{"compound": "cubic aluminium nitride", "space_group": "F-43m, cubic", "system": "(110)-oriented surface, 6.2 Å slab", "method": "PBE+D3", "remark": "doubtful: it includes the strain energy of another functional's geometry", "surface energy [J/m2]": 2.55}